Calculated properties

GeSi2O6 (space group C222, #21) (+2% uniaxial strain along [001]) was studied in PBEsol, where its computed direct band gap equals 4.563 eV.